DFT results

[r2SCAN] Y2Ni3AlGe4 (P-4m2): PDOS(E_F) of yttrium 4d orbitals per eV per atom of Y = 0.36, PDOS(E_F) of nickel 3d orbitals per eV per atom of Ni = 0.40, PDOS(E_F) of aluminum 3p orbitals per eV per atom of Al = 0.11, PDOS(E_F) of germanium 4s orbitals per eV per atom of Ge = 0.046, PDOS(E_F) of germanium 4p orbitals per eV per atom of Ge = 0.24
[r2SCAN+U] Zn3CuK4F12 (I4/mmm): Cu magnetic moment = 0.81 μB
[r2SCAN] PdCuAu14 (P4/mmm): average Bader charge of Pd = 0.08 e, average Bader charge of Cu = 0.45 e, average Bader charge of Au = -0.04 e
[r2SCAN] Ga3CaBa (Cmcm): Ba-site V_zz = -4.42 ×10²¹ V/m², (V_xx − V_yy)/V_zz at the Ba site = 0.60, absolute value of the nuclear quadrupole coupling constant of barium = 25.2 MHz, highest NQR transition frequency for Ba = 13.3 MHz, Ca-site V_zz = -0.99 ×10²¹ V/m², (V_xx − V_yy)/V_zz at the Ca site = 0.76
[r2SCAN+U] Ca2AgPuO6 (C2/m): number of electrons in occupied 2p states per O atom = 4.8, centre of gravity of the occupied O 2p states with respect to the top of the valence band = -3.37 eV
[r2SCAN+rVV10] PdCaSb2 (Cmcm): spectral reflectance R(λ) at 450 nm = 42 %, spectral reflectance R(λ) at 550 nm = 47 %, spectral reflectance R(λ) at 633 nm = 52 %, spectral reflectance R(λ) at 650 nm = 52 %
[r2SCAN] Ca5Ge2As6 (Pbam): calculated lowest direct bandgap = 0.26 eV
[r2SCAN] Cu5Ni (Amm2): PDOS(E_F) of nickel 3d orbitals per eV per atom of Ni = 0.91, PDOS(E_F) of copper 3d orbitals per eV per atom of Cu = 0.12
[HSE06] K2CoO3 (Cmcm): largest unsigned sphere-projected magnetic moment among cobalt sites = 2.12 μB, largest unsigned sphere-projected magnetic moment among oxygen sites = 0.50 μB
[HSE06] Na2SrCdF6 (P21/c): calculated bandgap energy = 6.8 eV
[r2SCAN] CuEr3GeS7 (P6_3): effective hole mass parallel to the ab plane = 0.91 m_0, m*_h,∥c = 2.9 m_0
[r2SCAN] GaZnSc (P-6m2): absorptive part of the interband relative permittivity at 3 eV = 14, absorptive part of the interband relative permittivity at 5 eV = 13